tetragonal copper selenophosphate in I-42m, tetragonal
functional: LDA+U
harmonic mean of the directional hole effective masses: 0.212 mₑ
polycrystalline shear modulus in the Voigt-Reuss-Hill approximation: 30.14 GPa
Young's modulus (Voigt–Reuss–Hill average): 80.14 GPa
second-order elastic constant C11: 104.8 GPa
second-order elastic constant C12: 63.35 GPa

rhombohedral BaZnS2O8 in R-3, rhombohedral
functional: HSE
remark: doubtful
harmonic mean of the directional hole effective masses: 2.061 mₑ

triclinic RbLi2BiBrCl5 in P1, triclinic
functional: r²SCAN
remark: doubtful
harmonic mean of the directional hole effective masses: 2.615 mₑ

rhombohedral Zr2Pt2GeSn in R3m, rhombohedral
functional: r²SCAN
harmonic mean of the directional hole effective masses: 0.405 mₑ

orthorhombic ordered Hg0.5Zn0.5S in Pmn2_1, orthorhombic
functional: LDA
harmonic mean of the directional hole effective masses: 0.227 mₑ
polycrystalline shear modulus in the Voigt-Reuss-Hill approximation: 22.92 GPa
Young's modulus (Voigt–Reuss–Hill average): 62.08 GPa
Hill-averaged Poisson ratio: 0.354
polycrystalline longitudinal sound velocity: 4.018 km s⁻¹

monoclinic W2Mo2Te3S3Se2 in Pm, monoclinic
functional: r²SCAN+rVV10
harmonic mean of the directional hole effective masses: 1.111 mₑ
highest Γ-point phonon frequency of the simulation cell: 402.6 cm^-1
WMoS3Se–WMoTe3Se mixing energy (R3m endmembers as reference): -1.269 meV per atom

cubic MgZrIrIn in F-43m, cubic
functional: WC
harmonic mean of the directional hole effective masses: 0.584 mₑ

cubic Mg6HfO8 in Fm-3m, cubic
functional: LDA+U
remark: doubtful
harmonic mean of the directional hole effective masses: 1.859 mₑ